At the DFT (LDA) level, hexagonal Na1 S1 Se1 V1 (P-6m2) shows a bulk modulus B of 80 GPa.
At the PET-OMat-S (machine-learned potential) level, Ir2Cu (P4/mmm) shows a bulk modulus B of 211 GPa.
At the DFT-PBE level, 4H-Ge (initial space group P63/mmc) shows a bulk modulus B of 60 GPa. When Ge (4-coordinated, Fd-3m) is measured, the bulk modulus is 75 GPa.
According to MACE-MPA-0 (machine-learned potential), TaPO (P21/c) has a bulk modulus B of 115 GPa.
According to PET-MAD-S 1.6 (machine-learned potential), In2Al2As3Bi (Pm) has a bulk modulus B of 55 GPa.
According to PET-OMat-S (machine-learned potential), rhombohedral B1 Ga1 P2 (R3m) (with the lattice vectors of AlBP2) has a bulk modulus B of 100 GPa.
According to SevenNet-l3i5+D3(BJ) (machine-learned potential), orthorhombic Hf1 O4 Zr1 (Pmmn) has a bulk modulus B of 177 GPa.
At the GFN1-xTB (tight binding) level, trigonal S2 Se2 W1 Zr1 (P3m1) (remark: doubtful: it relaxed to a cell whose proportions differ from the given one's by over 8%) shows a bulk modulus B of 54 GPa.
According to DFT-PBEsol, hexagonal Ag1 Cs3 O1 (P6_3/mmc) has a bulk modulus B of 8 GPa.
At the SevenNet-l3i5 (machine-learned potential) level, rhombohedral Ag1 Ni1 (R-3m) shows a bulk modulus B of 133 GPa.
At the PET-OMat-S (machine-learned potential) level, trigonal In2 N3 Y1 (P-3m1) shows a bulk modulus B of 160 GPa.
At the PET-MAD-S 1.6 (machine-learned potential) level, Al2AsP (P3m1) shows a bulk modulus B of 74 GPa.
According to Stillinger-Weber (force field), trigonal Cd1 Hg5 S3 Te3 (P3m1) has a bulk modulus B of 51 GPa.
According to MACE-MPA-0 (machine-learned potential), cubic Cd1 Li3 (Fm-3m) has a bulk modulus B of 19 GPa.
According to DFT-PBEsol, monoclinic Al2 In4 N3 P3 (Cm) has a bulk modulus B of 102 GPa.
At the PET-OMat-S (machine-learned potential) level, monoclinic Co1 Ge1 Pd1 Si1 (Pm) shows a bulk modulus B of 152 GPa.
At the SevenNet-l3i5+D3(BJ) (machine-learned potential) level, HfSn2SiO8 (Cmm2) shows a bulk modulus B of 216 GPa.
At the MACE-MPA-0 (machine-learned potential) level, SnSiO4 (R-3m) shows a bulk modulus B of 91 GPa.
According to DFT-r2SCAN, cubic Ga1 In3 N4 (Pm-3m) has a bulk modulus B of 195 GPa.
At the MACE-MPA-0 (machine-learned potential) level, tetragonal Hf1 N5 Nb4 (I4/mmm) shows a bulk modulus B of 313 GPa.
At the DFT-r2SCAN level, Sn2CSi5 (P-42m) shows a bulk modulus B of 88 GPa.
According to PET-MAD-S 1.6 (machine-learned potential), rhombohedral Al3 As4 Ga4 N3 (R3m) has a bulk modulus B of 94 GPa.
According to SevenNet-l3i5 (machine-learned potential), orthorhombic Al1 Ga1 Sb2 (Pmn2_1) has a bulk modulus B of 36 GPa.
At the DFT-PBEsol level, cubic O3 Sn1 Zr1 (Pm-3m) (at 5 GPa) shows a bulk modulus B of 191 GPa.